Simulation summary

Task: estimate the DD-PBE0+SOC result for ZnTeO4 [P2/c] (+2.4% biaxial strain in the (010) plane).
Answer: theoretical min. direct gap 3.430 eV